DFT results

Compound & Space group & System & Functional & Remark & Result \\
\hline
elementary step CHCCH* + * → CHC* + CH* on Ir(111) & - & - & optB88-vdW//rev-vdW-DF2 & not checked against measurements & energy change of the surface reaction, each species adsorbed on its own -0.06 eV \\
yttrium- and gallium-doped Pca2_1 ZrO$_{2}$ with the two dopants on 6.25% and 6.25% of the cation sites respectively and 3.12% of the O sites vacant for charge compensation & - & fully relaxed (zero stress), one Zr$_{28}$Y$_{2}$Ga$_{2}$O$_{62}$ SQS realization, single ferroelectric domain, Voigt axes 1 ∥ long lattice vector and 3 ∥ P counted from fluorite & DFT-PBEsol & not checked against measurements & piezoelectric constant e$_{31}$ 0.54 C/m2; piezoelectric constant e$_{32}$ -1.33 C/m2; piezoelectric constant e$_{15}$ 0.01 C/m2; piezoelectric constant e$_{24}$ 0.89 C/m2 \\
pristine W(110) & - & Cl atom (bonded to 3 W of the surface; one of 4 alike) of the adsorbed product of the step MoCl3* → MoCl2* + Cl* (earlier: MoCl5 dissociates at its bond to Cl, then the fragment gives Cl to the face), adsorption density 0.88 nm⁻² & RPBE ΔSCF on r2SCAN+rVV10 geometries & its lab check passed, but had no case like this; one Cl had left the Mo atom beforehand, which the equation doesn't show; the product may have lower forms & Cl 2p3/2 core-level binding energy relative to E$_{F}$ (calibrated against one experimental peak) 199.49 eV \\
α-cristobalite SiO$_{2}$(101) with 4.9 × 10^14 cm⁻² single silanols, after adsorbing 2.5 × 10^14 cm⁻² HF & - & reaction HF(g) → HF(surface, split or whole), 1.63 nm^2 surface supercell & r2SCAN+rVV10 & not checked against measurements & mean energy of reaction for building up this coverage from zero -1.08 eV; average ΔE of reaction over the coverage range from 1.2 per nm² to the present coverage -1.11 eV \\
HF/Si(100) adsorption system, bare p(2×2) substrate with buckled dimers & - & coverage 0.85 per nm², reacted: split into F (on Si) and H (on Si), 1 F-H bond opened & rev-vdW-DF2//r2SCAN+rVV10 & the same calculation in r2SCAN+rVV10 missed its lab check; other products may be lower & reactive adsorption energy from the gas (negative if exothermic) -2.81 eV \\
the gas-phase dissociation ClCN → CCl + N & - & parent molecule: cyanogen chloride & CCSD(T)//ωB97X-D3(BJ) & not checked against measurements & 0 K bond dissociation energy 7.78 eV \\
gas-phase reaction Ca(iPr-amd)2 + H2O → Ca(OH)(iPr-amd) + HiPr-amd & - & iPr-amd: N,N'-diisopropylacetamidinato & PBE0-D3(BJ) & - & modulus of the imaginary harmonic frequency of the transition structure 684 cm^-1; r‡(O···H), breaking 1.170 Å; r‡(Ca···N), breaking 2.665 Å; forming N-H bond length in the transition state 1.332 Å; forming Ca-O bond length in the transition state 2.260 Å \\
amorphous In-Zn oxide (In:Zn = 1:1) & - & H atom (neighbours In at 1.86 Å (which has 5 O), In at 2.21 Å (4 O); nearest O at 2.59 and 2.79 Å) at an O vacancy holding one H (charge +1; as H on metal; the missing O was bonded to 4 In; nearest metals In at 2.1 Å, In at 2.2 Å, In at 2.8 Å, Zn at 3.2 Å and In at 3.2 Å) & HSE06 on r2SCAN geometries & such values missed their lab check, which had only other elements; a learned potential made the glass; includes a lasting rearrangement of the glass & C_Q(²H) 0.036 MHz; electric field gradient asymmetry parameter 0.50 \\
NiSi & Pnma & chlorine displaced off-center from the nickel lattice site & PBEsol + defect scattering theory & not checked against measurements; a host atom left its site as it relaxed & isotropic average of the dilute-limit defect resistivity per at.% 29.9 μΩ cm per at.% \\
HCl adsorbed on bare Ru(10-10) & - & coverage 1.09 per nm², reacted: split into Cl (on Ru) and H (on Ru), 1 Cl-H bond opened & rev-vdW-DF2 & the same calculation in r2SCAN+rVV10 missed its lab check & reactive adsorption energy from the gas (negative if exothermic) -2.33 eV \\
the gas-phase reaction W(NEtMe)5 → WH(NEtMe)4 + MeN=CHMe & - & - & PBE0-D3(BJ) & not checked against measurements & single-step barrier height in enthalpy at 298 K 119.0 kJ/mol; activation entropy ΔS‡ at T = 298 K and p = 1 bar for a single step -15 J/(mol K) \\
Rh (335) surface & Fm-3m & miscut from (111), without reconstruction & LDA on rescaled PBEsol geometries & not checked against measurements & γ$_{surf}$ 2.95 J m-2 \\
CuAl2 & I4/mcm & Ge on Cu's site & LAK + defect scattering theory & not checked against measurements & isotropic average of the dilute-limit defect resistivity per at.% 2.86 μΩ cm per at.% \\
gas-phase reaction Al(N(CH3)2)Br2 → Al(N(CH3)2)Br + Br & - & - & a collision-limit estimate on CCSD(T)//PBE0-D3(BJ) with Lindemann falloff & not checked against measurements & common logarithm of an upper bound to k in s⁻¹ at 300 °C, N$_{2}$ bath gas at 100 Pa -21.6 \\
gaseous In(SH)2 & - & name: bis(sulfanyl)indium & r2SCAN-D4//ωB97X-D3(BJ) & not checked against measurements & ionisation energy (vertical) 8.09 eV; adiabatic ionisation potential (AIP) 7.27 eV; EA_vert 1.97 eV; EA_adiab 2.53 eV; vertical detachment energy of the anion 2.83 eV \\
bare Mo(110) versus amorphous Si3N4 with 4.3 F and 4.3 NH per nm² & - & initial uptake of MoF6 with no inhibitor, precursor at 10 Pa & transition-state theory on r2SCAN+rVV10 (no better than guessing on published processes) & this method missed its lab check on sticking probabilities; first steps on ideal surfaces, not a film's selectivity; one patch of a glass that a learned potential made; the limits are for a further step that takes 1 s or no time; the slab has a lower form; this approach missed its lab check on selectivity; uptake on Mo(110) may be too high & lower limit of log10 of the uptake rate on Mo(110) over that on fluorinated Si3N4 (250 °C) 0.0; lower limit of log10 of the uptake rate on Mo(110) over that on fluorinated Si3N4 (400 °C) 0.0; lower limit of log10 of the uptake rate on Mo(110) over that on fluorinated Si3N4 (550 °C) 0.0; upper limit of log10 of the uptake rate on Mo(110) over that on fluorinated Si3N4 (250 °C) 6.2; upper limit of log10 of the uptake rate on Mo(110) over that on fluorinated Si3N4 (400 °C) 7.3; upper limit of log10 of the uptake rate on Mo(110) over that on fluorinated Si3N4 (550 °C) 6.7 \\
4H-SiC & P6$_{3}$mc & N–vacancy defect pair (N$_\text{C}$–V$_\text{Si}$), 4H polytype, charge -1, spin 1, on the hexagonal site of C and the quasi-cubic site of Si, about Cs symmetry, nucleus: C with 3 Si at 1.82 to 1.84 Å, with the most spin, mean of 2 alike & DFT-HSE06 & - & smallest-magnitude principal component of the carbon-13 HFC tensor 35.7 MHz; ¹³C hyperfine principal value A$_{2}$ (intermediate in magnitude) 36.4 MHz; principal ¹³C hyperfine coupling constant of largest magnitude 108 MHz; core-polarization contribution to the ¹³C isotropic hyperfine coupling constant -27.6 MHz \\
amorphous InGaZnO4 (cooled at 3 K/ps) & - & Zn atom (bonded to 5 O; 3.04 Å from the defect) at interstitial H (charge -1; as a hydroxyl; nearest metals Zn at 2.3 Å, Zn at 2.5 Å, In at 2.6 Å, In at 2.6 Å and Ga at 3.0 Å) & LAK on r2SCAN geometries & such values missed their lab check; a learned potential made the glass; it may ionize in a larger cell; metals trap two of the electrons, and in HSE06 such forms are almost never as stable as charge +1 & C_Q (e²qQ/h) of ⁶⁷Zn -15.6 MHz \\
a-Al$_{2}$O$_{3}$ (7.2 OH/nm²) & - & reaction [C4H9O3P]H* + Hf(NMe2)4 → [C4H9O3P]Hf(NMe2)3* + HNMe2 (Hf(NMe2)4 = tetrakis(dimethylamido)hafnium) at a full inhibitor layer of butylphosphonic acid (bound by BuPO3H2 + OH* → PC4H10O3* + H2O; 5.4 per nm²), 1.11 nm² supercell, gas pressure 10 Pa & transition-state theory on HSE06-D3(BJ)//r2SCAN+rVV10 & not checked against measurements; from a constrained structure, not a true saddle; one patch of a glass that a learned potential made; the reference layer relaxed to a lower form; the slab has a lower form; the top may be a constrained point on the way into the layer; with estimated vibrations & activation energy for reaction out of the adsorbed state from the Arrhenius equation at 250 °C 1.16 eV; lg(k/s⁻¹) for the reaction starting from the adsorbed state, 250 °C -1.3; log10 of the reactive sticking coefficient at 250 °C -15.1 \\
amorphous phase of In-Ga-Zn-O with 1:1:2 cation stoichiometry & - & In atom (bonded to 5 O; to 6 O without the defect; 3.69 Å from the defect) at interstitial H (charge -1; as a hydroxyl; nearest metals Zn at 2.5 Å, Zn at 2.6 Å, Ga at 2.9 Å, In at 3.4 Å and Ga at 3.5 Å) & DFT-r2SCAN & such values missed their lab check, which had only other elements; a learned potential made the glass; metals trap two of the electrons, and in HSE06 such forms are almost never as stable as charge +1 & ¹¹⁵In C_Q -142 MHz; electric field gradient asymmetry parameter 0.67 \\
Si2ON2 & Cmc21 & As on N's site & G₀W₀@r2SCAN + r2SCAN relaxation energies & an unsure finite-size correction; the host's gap may be too narrow; not converged with the cell's size; not checked against measurements & (2+/+) double donor level above the valence band 0.99 eV \\
antipolar orthorhombic (Pbca) ZrO2 with Ba on 3.12% of the cation sites and compensating vacancies on 1.56% of the O sites & - & clamped to the polar phase's (111) plane at -1% biaxial strain, in its own lowest orientation, one quasi-random Zr31BaO63 cell & r2SCAN+rVV10 & - & average effective coordination number of Ba 7.1; mean bond length around Ba 2.614 Å; average effective coordination number of Zr 6.7; mean bond length around Zr 2.142 Å; average effective coordination number of O 3.3; mean bond length around O 2.141 Å \\
La$_{2}$O$_{3}$ & P-3m1 & A-type structure, in tension along [0001], other stresses relaxed & DFT-r2SCAN & - & true tensile stress at 1% strain 0.92 GPa; true tensile stress at 2.5% strain 2.32 GPa; true tensile stress at 5% strain 4.70 GPa; true tensile stress at 7.5% strain 7.01 GPa; true tensile stress at 10% strain 9.06 GPa; true tensile stress at 12.5% strain 10.6 GPa \\
dissociative ionization of gaseous NCl$_{2}$Br into NCl$_{2}$ + Br⁺ + 2 e⁻ by electron impact & - & - & B2GP-PLYP-D3(BJ)//ωB97X-D3(BJ) & not checked against measurements & 0 K thermochemical threshold energy 12.67 eV \\
P42/nmc-phase HfO$_{2}$ (tetragonal) & - & in-plane cell vectors of the polar phase's (101) plane scaled by -2% biaxial strain, own orientation of lowest energy & r2SCAN+rVV10 & - & average effective coordination number of Hf 6.6; mean bond length around Hf 2.123 Å; average effective coordination number of O 3.3; mean bond length around O 2.123 Å \\
β-Si$_{3}$N$_{4}$(0001) slab terminated by 6.0 NH$_{2}$ and 6.0 NH per square nanometer of surface & - & Ga atom (bonded to 3 C, and to N of the surface) of intact adsorbed GaEt3, adsorption density 0.67 nm⁻² & r2SCAN on r2SCAN+rVV10 geometries & - & Ga Bader charge (ground state) 1.29 e; final-state partial charge on Ga from Bader analysis, including the charge of the core hole 1.54 e; number of electrons gained by the adsorbate on core-hole formation from Bader analysis, which overestimates the charge transfer 0.15 \\
beta-Ga$_{2}$O$_{3}$ & - & H–H defect pair (H$_\text{i}$–H$_\text{i}$), most favourable atomic arrangement for each defect charge & DFT-r2SCAN & the pair may not be bound; not checked against measurements & (2+/0) transition level above the valence band 2.93 eV; pressure coefficient of the (+2/0) transition level relative to the valence band maximum 4 meV/GPa; pressure coefficient of the energy separation from the (+2/0) level up to the CBM 41 meV/GPa \\
dissociation of adsorbed Nb(CH$_{3}$O) into adsorbed Nb and adsorbed CH$_{3}$O on the Si-terminated NbSi$_{2}$(10-12) surface & - & - & optB88-vdW//rev-vdW-DF2 & this method puts whole depositions too far uphill; the surface itself rearranges & energy change of the surface reaction, each species adsorbed on its own 0.52 eV \\
pristine Ta(110) & - & ordered monolayer of the thiol C10H5F17S (R-SH → RS* + ½ H2, R = 1H,1H,2H,2H-perfluorodecyl) & r2SCAN+rVV10 on rev-vdW-DF2 geometries & this kind of calculation missed its lab check & grafting density giving the lowest per-molecule energy (of 2.61, 3.26 and 3.72) 3.26 molecules/nm² \\
Ir(PF$_{3}$)⁺ formation from gas-phase IrH(PF$_{3}$) (e⁻ + IrH(PF$_{3}$) → Ir(PF$_{3}$)⁺ + H + 2e⁻) & - & - & r2SCAN-D4//ωB97X-D3(BJ) & not checked against measurements; includes a large, rough spin-orbit shift & 0 K thermochemical threshold energy 11.12 eV \\
tungsten atom replacing molybdenum next to a missing sulfur atom in a free-standing 2H-MoS$_{2}$ monolayer & - & - & DFT-HSE06 & not checked against measurements & association energy (isolated defects minus complex) for neutral defects -0.02 eV \\
reaction BC* → B* + C* on Al/Ni-terminated NiAl(110) & - & - & r2SCAN+rVV10//rev-vdW-DF2 & the same calculation in rev-vdW-DF2 missed its lab check; the saddle has no imaginary mode on a rigid slab & forward activation barrier from the adsorbed reactant 1.45 eV \\